First-principles data

[PBEsol] Ag2MnS4Sn [#121], +2% (001) biaxial strain (remark: doubtful): density of states within about 0.2 eV of the Fermi level = 0.091 states/eV per atom, spin polarisation near the Fermi level = 20.55 %
[PBEsol] hcp Y [P63/mmc]: density of states within about 0.2 eV of the Fermi level = 1.947 states/eV per atom, Drude plasma energy (mean over directions) = 4.147 eV, Drude plasma energy (in the basal plane) = 3.488 eV, Drude plasma energy (along c) = 5.221 eV, resistivity times mean free path, ρλ (mean over directions) = 9.829 10⁻¹⁶ Ω m², resistivity times mean free path, ρλ (in the basal plane) = 13.97 10⁻¹⁶ Ω m²
[PBEsol] Al2AuCu [#164]: density of states within about 0.2 eV of the Fermi level = 0.385 states/eV per atom, mean Fermi velocity = 9.695 10⁵ m/s
[PBE] CoBN2 [P-6m2] (remark: doubtful: the k-mesh, or the interpolation on it, may be too coarse): density of states within about 0.2 eV of the Fermi level = 0.396 states/eV per atom, mean Fermi velocity = 5.444 10⁵ m/s
[WC] CrN2Nb [#187]: density of states within about 0.2 eV of the Fermi level = 0.682 states/eV per atom, mean Fermi velocity = 2.258 10⁵ m/s, spin polarisation near the Fermi level = 44.86 %, largest spin moment on one atom = 0.599 μB
[LDA (VWN)] CdCuSb [#216]: density of states within about 0.2 eV of the Fermi level = 0.316 states/eV per atom, mean Fermi velocity = 8.802 10⁵ m/s
[r2SCAN+D4] Au5Rb [#191], +5.4% shear deformation between [1-100] and [11-20]: density of states within about 0.2 eV of the Fermi level = 0.202 states/eV per atom
[revPBE] CaFe2O6Sr [#123] (remark: doubtful): density of states within about 0.2 eV of the Fermi level = 0.202 states/eV per atom, spin polarisation near the Fermi level = -23.70 %
[LDA] GeNb3Si3Ta [#6]: density of states within about 0.2 eV of the Fermi level = 0.406 states/eV per atom
[optB88-vdW] MoReSe4, two-dimensional (2D) nanosheet: density of states within about 0.2 eV of the Fermi level = 0.480 states/eV per atom
[PBE] Hg2LaMg [#225], uniaxial strain ε = +1% along [110]: density of states within about 0.2 eV of the Fermi level = 0.497 states/eV per atom, mean Fermi velocity = 7.146 10⁵ m/s, energy relative to the unstrained cell = 0.395 meV/atom, uniaxial stress, positive in tension = 0.512 GPa
[revTPSS] NbV2In [Ama2], +1.5% biaxial strain in the (001) plane, other dimensions held: density of states within about 0.2 eV of the Fermi level = 1.329 states/eV per atom
[PBEsol] CoCs2CuF6 [#225]: density of states within about 0.2 eV of the Fermi level = 1.094 states/eV per atom, spin polarisation near the Fermi level = -52.13 %, largest spin moment on one atom = 2.650 μB
[LDA] FeMnNi2 [#123]: density of states within about 0.2 eV of the Fermi level = 0.945 states/eV per atom, mean Fermi velocity = 3.077 10⁵ m/s, spin polarisation near the Fermi level = -31.77 %, largest spin moment on one atom = 3.093 μB
[PBEsol] Ir2NiSi4Ta [#6]: density of states within about 0.2 eV of the Fermi level = 0.426 states/eV per atom
[rev-vdW-DF2] WNbP2Br2 [P-6m2]: density of states within about 0.2 eV of the Fermi level = 0.725 states/eV per atom
[r2SCAN+rVV10] La2TiRuO6 [P4/mmm]: density of states within about 0.2 eV of the Fermi level = 0.225 states/eV per atom
[PBEsol] Co2CuPtAl4 [P1]: density of states within about 0.2 eV of the Fermi level = 0.688 states/eV per atom
[PBE] tantalum disulfide, two-dimensional (2D) nanosheet, in-plane strain: +1%, biaxial: density of states within about 0.2 eV of the Fermi level = 0.776 states/eV per atom, energy relative to the unstrained cell = 2.934 meV/atom, mean in-plane stress, positive in tension = 1.523 N/m
[WC] delta-tungsten mononitride: density of states within about 0.2 eV of the Fermi level = 0.506 states/eV per atom, mean Fermi velocity = 7.191 10⁵ m/s
[PBE+D3] BCuSe2 [#8], at 5 GPa: density of states within about 0.2 eV of the Fermi level = 0.376 states/eV per atom, mean Fermi velocity = 4.029 10⁵ m/s
[LDA] Cu2LaSi2 [#139], uniaxial strain ε = +1.5% along [110]: density of states within about 0.2 eV of the Fermi level = 0.293 states/eV per atom, energy relative to the unstrained cell = 1.918 meV/atom, uniaxial stress, positive in tension = 2.238 GPa
[PW91] PPbSY [#123] (remark: doubtful): density of states within about 0.2 eV of the Fermi level = 0.057 states/eV per atom
[PBEsol] famatinite-type Cu3SbSe4: density of states within about 0.2 eV of the Fermi level = 0.302 states/eV per atom
[PBEsol] ordered Ta0.5Nb0.5C [#166], uniaxial strain ε = -0.75% along [1-100]: density of states within about 0.2 eV of the Fermi level = 0.334 states/eV per atom, mean Fermi velocity = 7.552 10⁵ m/s, energy relative to the unstrained cell = 0.991 meV/atom, uniaxial stress, positive in tension = -3.784 GPa
[PBEsol] Al2AsInN2 [#156]: density of states within about 0.2 eV of the Fermi level = 0.190 states/eV per atom
[vdW-DF-C09] CGe2PbSi2 [#156], -1.6% (0001) biaxial strain: density of states within about 0.2 eV of the Fermi level = 0.282 states/eV per atom
[r2SCAN] CsF3Ti [#221]: density of states within about 0.2 eV of the Fermi level = 0.750 states/eV per atom, spin polarisation near the Fermi level = 100 %, largest spin moment on one atom = 1.694 μB
[rev-vdW-DF2] ordered Ta0.5Nb0.5S2 [#187], +0.8% (0001) biaxial strain: density of states within about 0.2 eV of the Fermi level = 0.839 states/eV per atom, energy relative to the unstrained cell = 2.186 meV/atom, mean in-plane stress, positive in tension = 2.095 GPa
[TPSS] MoN2Nb [#164], uniaxial strain ε = -1% along [0001]: density of states within about 0.2 eV of the Fermi level = 0.380 states/eV per atom
[LDA] ScAl2As3 [P-6m2]: density of states within about 0.2 eV of the Fermi level = 0.239 states/eV per atom
[rVV10] rocksalt indium nitride: density of states within about 0.2 eV of the Fermi level = 0.042 states/eV per atom, energy relative to the wurtzite structure = 220.4 meV/atom